r²SCAN run on Rh4AuMg3 (No. 141), at p = 10 GPa finished: electronic density of states near the Fermi level (within about 0.4 eV) = 0.748 states/eV per atom
r2SCAN+rVV10 run on TiMoS2Se2 (No. 156), uniaxial strain ε = +1.5% along [11-20] finished: electronic density of states near the Fermi level (within about 0.2 eV) = 0.254 states/eV per atom
r²SCAN run on BaCaTi2O6 (No. 38), +3% biaxial strain parallel to (010) finished: average volume per atom = 12.8 A^3/atom
HSE06 run on Sr2Au2CoO2Se2 (No. 139) finished: maximum site-projected spin moment = 2.632 μB
ωB97X run on cubic TiS2, -2.4% uniaxial deformation along [001], cell otherwise fixed finished: computed direct gap E_g,dir = 4.120 eV
SCAN run on LuF3 (No. 194) finished: computed E_gap = 8.10 eV
r²SCAN run on ordered Ga0.5Al0.5Bi (No. 25), -1.5% biaxial strain parallel to (001) finished: average volume per atom = 31.7 A^3/atom
HSE06 run on La3Ga5SnO14 (P321), -1% biaxial strain in the (0001) plane finished: strain along the (0001) plane normal = 0.751 %